Formula  Symmetry  System  Theory  Remark  Valence-band DOS effective mass md* from HSE06 [m0]
Ba4Sr4PbFe4Hf2O16Br6  Pmna  -  HSE06 with spin-orbit coupling where it matters, at 300 K  without spin-orbit coupling  0.61
HgVO3  P-1  carriers: holes  HSE06 with spin-orbit coupling where it matters, at 300 K  -  2.09
ZnAl2SnN4  I-4  -  HSE06 with spin-orbit coupling where it matters, at 300 K  -  1.73